First-principles data

[DFT-r2SCAN] MgFeRu4Ga2 (No. 123): V/N = 13.5 Å^3/atom
[r²SCAN+rVV10] C24H34N2O2Si2 (No. 2): V/N = 8.9 Å^3/atom